reaction 8/3 CoAl(s) + Co(tmeda)Cl2(g) → 2/3 AlCl3(s) + 2 AlN(s) + 11/3 Co(s) + 2 C(s) + 4 CH4(g), tmeda: tetramethylethylenediamine / rev-vdW-DF2 (remark: this method missed its lab check, putting depositions too far uphill) / electronic reaction energy -7.32 eV / reaction free energy with each gas at 1 bar (200 °C) -9.41 eV / reaction free energy with each gas at 1 bar (300 °C) -9.76 eV / reaction free energy with each gas at 1 bar (400 °C) -10.10 eV
amorphous In-Ga-Zn oxide (In:Ga:Zn = 3:1:1), O atom (bonded to 2 In and 2 Zn; 2.97 Å from the defect) at an O vacancy with one H 2.2 Å away (charge -1; as H on metal; the missing O was bonded to 2 In and 1 Zn; the metals nearest to the vacant site are In at 1.6 Å, Zn at 1.7 Å, In at 2.4 Å, Ga at 3.3 Å and In at 3.5 Å) / r²SCAN (remark: not checked against measurements; a learned potential made the glass; it may ionize in a larger cell; metals trap two of the electrons, and in HSE06 such forms are almost never as stable as charge +1; without the cell's charged background, about 0.2 eV higher per unit of positive charge; with the core hole its sign may differ) / initial-state O 1s binding-energy shift (relative to its element's mean in the defect-free film) 0.04 eV / initial-state O 1s binding-energy shift (relative to the same atom without the defect) 0.03 eV